Simulation summary

| compound | symmetry | system | method | calculated Eg [eV] |
|---|---|---|---|---|
| CaAg3Ga2 | Cmmm | - | HSEsol+SOC | 0.00 |
| ScAgCuMg | F-43m | - | LDA | 0.00 |
| MnAu2Ga | Fm-3m | on the lattice of MnCu2Ga | HSE06 | 0.00 |
| TiRhCu | I4mm | - | LDA | 0.00 |